DFT results

reactant complex of the gas-phase reaction Ru(chd)(CO)2 + Si(OOH)(OSiH3)3 → RuH(OOSi(OSiH3)3)(chd)(CO)2, singlet; second reactant: a molecular model of a hydroperoxide; surface modeled: silica; chd: 1,3-cyclohexadiene
functional: ωB97M-V//ωB97X-D3(BJ)
remark: not checked against measurements
enthalpy at 298 K with respect to the infinitely separated reactants: -129.7 kJ/mol

complex of ReF6 with atomic hydrogen that precedes the gas-phase abstraction yielding ReF5 and HF, spin triplet
functional: PBE0-D3(BJ)//ωB97X-D3(BJ)
remark: not checked against measurements; strong spin-orbit coupling is left out
enthalpy at 298 K with respect to the infinitely separated reactants: 0.4 kJ/mol

product complex of the gas-phase reaction HfCp2Cl2 + Si(OH)(NH2)3 → Hf(OSi(NH2)3)CpCl2 + CpH, singlet; second reactant: a molecular model of a silanol on nitride; surface modeled: silicon nitride
functional: PW6B95-D3(BJ)//ωB97X-D3(BJ)
remark: not checked against measurements
enthalpy at 298 K with respect to the infinitely separated reactants: -46.1 kJ/mol

precursor complex in the gas-phase ligand metathesis of HfF4 with SiH3N(CH3)2 yielding Hf(N(CH3)2)F3 and SiH3F, singlet state
functional: r2SCAN-D4//ωB97X-D3(BJ)
remark: not checked against measurements
enthalpy at 298 K with respect to the infinitely separated reactants: -88.6 kJ/mol

gas-phase complex formed between MoO2F2 and HCHO prior to the addition step that gives Mo(HCOO)(OH)F2, singlet state
functional: PBE0-D3(BJ)//ωB97X-D3(BJ)
remark: not checked against measurements
enthalpy at 298 K with respect to the infinitely separated reactants: -39.3 kJ/mol

product complex for the gas-phase ligand-exchange reaction PtCl2(CO)2 + AlH(CH3)2 → PtHCl(CO)2 + Al(CH3)2Cl, singlet state
functional: ωB97M-V//ωB97X-D3(BJ)
remark: not checked against measurements
enthalpy at 298 K with respect to the infinitely separated reactants: -230.0 kJ/mol

product complex of the gas-phase reaction Si(CH3)3(NHSi(CH3)3) + SiF(OH)(OSiH3)2 → Si(CH3)3(OSiF(OSiH3)2) + Si(CH3)3(NH2), singlet; second reactant: a molecular model of a silanol beside a fluoride; surface modeled: silica
functional: r2SCAN-D4//ωB97X-D3(BJ)
remark: not checked against measurements
enthalpy at 298 K with respect to the infinitely separated reactants: -89.6 kJ/mol

intermediate of the gas-phase silylation Pt(CH3)2(cod) + SiH4 → Pt(SiH3)(CH3)(cod) + CH4, singlet, whose only reacting bonds are the old Pt-C and the new Pt-Si; cod: 1,5-cyclooctadiene
functional: PW6B95-D3(BJ)//ωB97X-D3(BJ)
remark: not checked against measurements
enthalpy at 298 K with respect to the infinitely separated reactants: 17.8 kJ/mol

product complex of the gas-phase reaction Ru(C2H5)Cp(CO)2 + Si(NH2)4 → Ru(NH2)Cp(CO)2 + Si(NH2)3(CH2CH3), singlet; second reactant: a molecular model of an amino group; surface modeled: silicon nitride
functional: PW6B95-D3(BJ)//ωB97X-D3(BJ)
remark: not checked against measurements
enthalpy at 298 K with respect to the infinitely separated reactants: 66.3 kJ/mol

the reactant complex of the gas-phase abstraction SiH2Cl2 + O → SiHCl2 + OH, triplet
functional: PBE0-D3(BJ)//ωB97X-D3(BJ)
remark: not checked against measurements
enthalpy at 298 K with respect to the infinitely separated reactants: -6.5 kJ/mol

pre-reaction adduct for gas-phase formation of MoO(OSiH2OSiH2OH)Cl3 and HCl from MoOCl4 and HOSiH2OSiH2OH, singlet; second reactant: a molecular model of a pair of neighbouring silanols; surface modeled: silica
functional: PW6B95-D3(BJ)//ωB97X-D3(BJ)
remark: not checked against measurements
enthalpy at 298 K with respect to the infinitely separated reactants: -68.1 kJ/mol

reactant complex (RC) of Mo(CO)5 + SiH3OH → MoH(OSiH3)(CO)5 (gas phase), singlet; second reactant: a molecular model of a lone silanol, in its smallest model; surface modeled: silica
functional: PW6B95-D3(BJ)//ωB97X-D3(BJ)
remark: not checked against measurements
enthalpy at 298 K with respect to the infinitely separated reactants: -76.0 kJ/mol

product complex of the gas-phase ligand exchange Nb((CH3)3CN)(N(CH3)2)3 + AlCl3 → Nb((CH3)3CN)(N(CH3)2)2Cl + Al(N(CH3)2)Cl2, singlet state
functional: PBE0-D3(BJ)//ωB97X-D3(BJ)
remark: not checked against measurements
enthalpy at 298 K with respect to the infinitely separated reactants: -256.9 kJ/mol

the reactant complex of the gas-phase reaction Si(CH3)3(OCH3) + Si(OH)2(OSiH3)2 → Si(CH3)3(OSi(OH)(OSiH3)2) + CH3OH, singlet; second reactant: a molecular model of a geminal silanol; surface modeled: silica
functional: PW6B95-D3(BJ)//ωB97X-D3(BJ)
remark: not checked against measurements
enthalpy at 298 K with respect to the infinitely separated reactants: -43.5 kJ/mol

product complex of the gas-phase ligand exchange NbF5 + Al(N(CH3)2)3 → Nb(N(CH3)2)F4 + Al(N(CH3)2)2F, singlet state
functional: PW6B95-D3(BJ)//ωB97X-D3(BJ)
remark: not checked against measurements
enthalpy at 298 K with respect to the infinitely separated reactants: -234.8 kJ/mol

reactant complex of the gas-phase protolysis Cu(acac)2 + HCOOH → Cu(HCOO)(acac) + Hacac, doublet; Hacac: acetylacetone (enol), acac: acetylacetonate
functional: ωB97M-V//ωB97X-D3(BJ)
remark: not checked against measurements
enthalpy at 298 K with respect to the infinitely separated reactants: -53.7 kJ/mol

intermediate of the gas-phase ligand exchange MoCp(CO)2(NO) + AlH3 → MoH(CO)2(NO) + AlH2Cp, singlet spin state, old bonds retained alongside the new
functional: ωB97M-V//ωB97X-D3(BJ)
remark: not checked against measurements
enthalpy at 298 K with respect to the infinitely separated reactants: -30.1 kJ/mol

prereaction complex for gas-phase formation of CuH(NH2)Cl from CuCl and NH3 by oxidative addition (OA), singlet state
functional: PW6B95-D3(BJ)//ωB97X-D3(BJ)
remark: not checked against measurements
enthalpy at 298 K with respect to the infinitely separated reactants: -157.6 kJ/mol

post-reaction complex of the silylation Co(CH2CHCH2)(CO)3 + SiH2Cl2 → Co(SiHCl2)(CO)3 + CH3CHCH2 in the gas phase, singlet state
functional: PW6B95-D3(BJ)//ωB97X-D3(BJ)
remark: not checked against measurements
enthalpy at 298 K with respect to the infinitely separated reactants: -75.9 kJ/mol

the reactant complex of the gas-phase protolysis PtCl2(CO)2 + HCOOH → Pt(HCOO)Cl(CO)2 + HCl, singlet
functional: ωB97M-V//ωB97X-D3(BJ)
remark: not checked against measurements
enthalpy at 298 K with respect to the infinitely separated reactants: -38.1 kJ/mol

the product complex of the gas-phase abstraction RuCl4 + SiH3 → RuCl3 + SiH3Cl, doublet
functional: PBE0-D3(BJ)//ωB97X-D3(BJ)
remark: not checked against measurements; a ground state's spin is unsure
enthalpy at 298 K with respect to the infinitely separated reactants: -282.0 kJ/mol

initial complex formed between TaF5 and N2H4 in the gas phase before protolytic cleavage to Ta(NH2NH)F4 and HF, singlet state
functional: r2SCAN-D4//ωB97X-D3(BJ)
remark: not checked against measurements
enthalpy at 298 K with respect to the infinitely separated reactants: -136.6 kJ/mol

initial complex formed between Ga(CH3)3 and HCOOH in the gas phase before protolytic cleavage to Ga(HCOO)(CH3)2 and CH4, singlet state
functional: PW6B95-D3(BJ)//ωB97X-D3(BJ)
remark: not checked against measurements
enthalpy at 298 K with respect to the infinitely separated reactants: -43.8 kJ/mol

reactant complex (RC) of HF + Si(O)(OSiH3)2 → SiF(OH)(OSiH3)2 (gas phase), singlet; second reactant: a molecular model of a silanone, which is an Si=O; surface modeled: silica
functional: r2SCAN-D4//ωB97X-D3(BJ)
remark: not checked against measurements
enthalpy at 298 K with respect to the infinitely separated reactants: -59.4 kJ/mol